Within PBE+D3(BJ), orthorhombic HgKRbO2 (space group Cmcm) (remark: doubtful: it includes the strain energy of another functional's geometry) is found to have an energy of mixing from K2HgO2 and Rb2HgO2 in the I4/mmm structure of 7.270 meV/atom.